| crystal | symmetry | system | method | remark | density of states within about 0.2 eV of the Fermi energy [states/eV per atom] |
|---|---|---|---|---|---|
| Mg2La3Pt2AuIn (010) surface | Amm2 | film 6.6 angstroms in thickness | AM05 | - | 0.754 |
| intermetallic Pt3Au (110) surface | Pmmm | film 4.6 angstroms in thickness | TASK | doubtful | 1.475 |